We ran HSE06-D3(BJ)//r2SCAN+rVV10 on the reaction O-H* + HfCpCl3 → O-Hf(C5H5)Cl2* + HCl (HfCpCl3 = trichloro(cyclopentadienyl)hafnium) on amorphous Ta2O5 surface with an OH density of 4.7 nm⁻² (surface cell area 1.27 nm²) (remark: not checked against measurements; one patch of a glass that a learned potential made; other bonds change too; the slab has a lower form) and found that its reaction energy (from the separated reactants to the adsorbed products) is -1.58 eV, its reaction energy (from the separated reactants to the separated products) is -1.03 eV and its desorption energy of the gaseous product is 0.56 eV.